Computed values

[r2SCAN+rVV10] Si(nPr)Cl3 adsorbed on amorphous SiO2 with 4.1 F per nm², coverage 0.69 per nm², intact (remark: not checked against measurements; one small patch, and a learned potential made the glass; the surface is metastable, as it has a lower form): ΔE_ads (negative means binding) = -0.62 eV
[r2SCAN+rVV10//rev-vdW-DF2] SiO adsorbed at the (011) face of IrSi with Si termination (axis convention b < a < c) (remark: the same calculation in rev-vdW-DF2 missed its lab check): binding energy to the surface (negative if bound) = -3.67 eV, formation energy relative to H2O(g), SiH4(g) and H2(g) = -1.91 eV
[RPBE//rev-vdW-DF2] AlHCl2 on Ru(0001) (remark: the same calculation in rev-vdW-DF2 missed its lab check): binding energy to the surface (negative if bound) = -2.04 eV, E_form (ref. Al(s), HCl(g), H2(g)) = -3.66 eV
[RPBE//rev-vdW-DF2] SiH2Cl2 adsorbed on CoSi2(110) exposing both Co and Si atoms (remark: the same calculation in rev-vdW-DF2 missed its lab check; some starts fell apart, so it may be short-lived): binding energy to the surface (negative if bound) = 0.17 eV, formation energy relative to HCl(g), SiH4(g) and H2(g) = -1.25 eV